Simulation summary

crystal  symmetry  theory  net magnetic moment μ [μ_B/atom]
Ba2LaAuO6  C2/m, no. 12  r²SCAN  0.00
CdInAlTe4  I-4, no. 82  r2SCAN+rVV10  0.00
RhSn3  Cmce  r2SCAN+rVV10  0.00
RbGe  P-43n  r2SCAN+rVV10  0.00
Al2CS  I-42d, no. 122  r²SCAN  0.00
Ni3Pd5  P4/mmm  r²SCAN  0.56
SnSO4  P-1  r2SCAN+rVV10  0.00
MgMo2O7  P2_1, no. 4  r²SCAN  0.00